Cd4SSeTe2 [P-4m2], neutral missing Se atom, 32-atom cell, from the pure elements by r2SCAN+SOC (remark: doubtful: it includes the strain energy of another functional's geometry) → formation energy E_f 2.89 eV
Sn2Ge3SiN8 [R3m], neutral Sn-on-Ge antisite, 28-atom cell, from the pure elements by MACE-MPA-0 (machine-learned potential) → formation energy E_f 0.59 eV
ZrRhAs [F-43m], neutral Zr-on-Rh antisite defect, 24-atom cell, from the pure elements by PET-OMat-S (machine-learned potential) → formation energy E_f 5.26 eV
PdSn6Bi2 [P31m], neutral Sn vacancy (2-fold site), 27-atom cell, from the pure elements by r2SCAN → formation energy E_f 0.10 eV
MgMnBi2S4Cl2 [C2/m], neutral Cl self-interstitial, 30-atom cell, from the pure elements by PBEsol (remark: not the ground state) → formation energy E_f 0.76 eV
Fe6AlGe [P-6m2], neutral Fe vacancy (site 1 of 2), 24-atom cell, from the pure elements by HSE06 (remark: doubtful: it includes the strain energy of another functional's geometry) → formation energy E_f 0.85 eV
YbNiC2 [Amm2], neutral missing Yb atom, 32-atom cell, from the pure elements by GAM (remark: doubtful: it includes the strain energy of another functional's geometry) → formation energy E_f 3.28 eV
Ba2PbRuO6 [I4/m], neutral missing O atom (6-fold site), 30-atom cell, from the pure elements by MACE-MPA-0 (machine-learned potential) → formation energy E_f 2.25 eV
Pb2CdTe3 [Immm], neutral Pb vacancy, 30-atom cell, from the pure elements by SevenNet-l3i5 (machine-learned potential) → formation energy E_f 0.92 eV
Ca2Ir4ZnP3 [P-4m2], neutral missing Ir atom (site 2 of 3), 30-atom cell, from the pure elements by HSE06 (remark: doubtful: it includes the strain energy of another functional's geometry) → formation energy E_f 1.87 eV
YScCu2O2Se2 [P4mm], neutral Se vacancy (site 1 of 2), 32-atom cell, from the pure elements by r2SCAN → formation energy E_f 2.33 eV
Zn4S2SeTe [Pmm2], neutral Se-on-Te antisite defect, 32-atom cell, from the pure elements by mBEEF (remark: doubtful: it includes the strain energy of another functional's geometry) → formation energy E_f -0.73 eV
Sr3Pt4Zn4 [Immm], neutral missing Zn atom (3-fold site), 33-atom cell, from the pure elements by r2SCAN+SOC (remark: doubtful: it includes the strain energy of another functional's geometry) → formation energy E_f 1.37 eV
SrPd3Au2 [P6/mmm], neutral Au vacancy, 36-atom cell, from the pure elements by r2SCAN → formation energy E_f 1.38 eV
Li5HF4 [R-3m], neutral missing Li atom (site 2 of 3), 40-atom cell, from the pure elements by r2SCAN+rVV10 → formation energy E_f 4.18 eV
Hf2PdNi3Al2 [P-4m2], neutral Pd-on-Ni antisite defect (site 1 of 3), 32-atom cell, from the pure elements by LDA (remark: doubtful: it includes the strain energy of another functional's geometry) → formation energy E_f -0.35 eV
ScNi2Au [P4/mmm], neutral Sc-on-Au antisite, 32-atom cell, from the pure elements by LDA (remark: doubtful: it includes the strain energy of another functional's geometry) → formation energy E_f 0.71 eV
HfTiGe2O8 [Imm2], neutral H interstitial, 24-atom cell, from the pure elements by LDA (remark: doubtful: it includes the strain energy of another functional's geometry) → formation energy E_f 0.10 eV
Ta2W3 [R-3m], neutral missing W atom (next to 4 Ta and 4 W), 35-atom cell, Ta-rich by WC (remark: doubtful: it includes the strain energy of another functional's geometry) → formation energy E_f 4.31 eV
Pb5S2Se3 [Immm], neutral Se vacancy (site 1 of 2), 30-atom cell, from the pure elements by r2SCAN+rVV10 → formation energy E_f 2.56 eV
Pt8Au [I4/mmm], neutral Au-on-Pt antisite defect (next to 1 Au and 11 Pt), 27-atom cell, Pt-rich by r2SCAN+SOC (remark: doubtful: it includes the strain energy of another functional's geometry) → formation energy E_f -0.08 eV
Mg3Zn8Ga [Cm], neutral missing Mg atom (next to 1 Ga, 3 Mg and 12 Zn), 36-atom cell, from the pure elements by PET-OMAD-S (machine-learned potential) → formation energy E_f 1.00 eV
K2AuBr4 [P4/mmm], neutral missing Br atom, 28-atom cell, from the pure elements by r2SCAN+D3(BJ) → formation energy E_f 1.38 eV
USb2 (uranium diantimonide) [P4/nmm], neutral U self-interstitial, 24-atom cell, U-rich by PBEsol → formation energy E_f 1.23 eV